Computed values

Calculations on the reaction Ga-O + H2O → Ga-OH + H-O of one molecule with one Ga-O bond in amorphous Ga2O3 (at one 1.84 Å bond picked as typical, with the attacked Ga bonded to 4 O, and the leaving O to 3 Ga at angles of 114° and 114° to the bond, with the molecule beside it, before it reacts) with r2SCAN+rVV10 (remark: a learned potential made the glass; other bonds change too) yield a distance from the attacked Ga to the leaving O of 1.84 Å, a distance from the attacked Ga to the molecule's O of 2.32 Å, a distance from the molecule's O to the transferred H of 0.98 Å and a distance from the leaving O to the transferred H of 4.05 Å.